Simulation summary

When TaTiW (Imma) (constrained to the ZrTiW lattice) is calculated with DFT-PBEsol, the λ is 0.445 and the electron mean free path (EMFP) at room temperature is 3.052 nm.
We ran DFT-r2SCAN on Ti2CGe MAX phase (P63/mmc) (ε_biax = +1.5% in the (10-10) plane, all other strains zero) and found that its λ is 0.393 and its electron mean free path (EMFP) at room temperature is 6.637 nm.
We ran DFT-r2SCAN on IrCuAl4 (C2/m) and found that its λ is 0.352 and its electron mean free path (EMFP) at room temperature is 9.910 nm.
When BaSrAuAg (F-43m) is calculated with DFT-r2SCAN, the λ is 0.455 and the electron mean free path (EMFP) at room temperature is 5.761 nm.
We ran DFT-r2SCAN on LaZnAl (Imma) and found that its λ is 0.595 and its electron mean free path (EMFP) at room temperature is 4.854 nm.
We ran DFT-r2SCAN on ordered TiGa0.5Al1.5 (Cmmm) and found that its λ is 0.200 and its electron mean free path (EMFP) at room temperature is 11.51 nm.
When Ru2PtNi (Cmmm) (+2.4% biaxial strain in the (100) plane, other dimensions held) is calculated with DFT-PBEsol, the λ is 0.740 and the electron mean free path (EMFP) at room temperature is 2.687 nm.
We ran DFT-PBEsol on Lu3SnC (Pm-3m) (constrained to the Sc3SnC lattice) and found that its λ is 0.223 and its electron mean free path (EMFP) at room temperature is 9.794 nm.
When NbTiN2 (Pmc21) (on the lattice of NbMoN2) is calculated with DFT-r2SCAN, the λ is 0.608 and the electron mean free path (EMFP) at room temperature is 2.594 nm.
We ran DFT-r2SCAN on HfTi2N2 (Immm) and found that its λ is 0.374 and its electron mean free path (EMFP) at room temperature is 6.839 nm.
We ran DFT-r2SCAN on Rh3Al (Pm-3m) (on the lattice of Rh3Ga) and found that its λ is 0.443 and its electron mean free path (EMFP) at room temperature is 4.537 nm.
We ran DFT-r2SCAN on Rh3Sn (Pm-3m) (on the lattice of Ni3Sn) and found that its λ is 0.309 and its electron mean free path (EMFP) at room temperature is 10.08 nm.
When Ta6RuCo (Pm-3) is calculated with DFT-r2SCAN, the λ is 0.373 and the electron mean free path (EMFP) at room temperature is 5.440 nm.
When IrAl (Pm) is calculated with DFT-PBEsol, the λ is 0.362 and the electron mean free path (EMFP) at room temperature is 6.659 nm.
We ran DFT-r2SCAN on Ti3ZnB4 (Pmmm) and found that its λ is 0.154 and its electron mean free path (EMFP) at room temperature is 17.03 nm.
We ran DFT-r2SCAN on PdSn2 (Pnnm) and found that its λ is 0.479 and its electron mean free path (EMFP) at room temperature is 7.816 nm.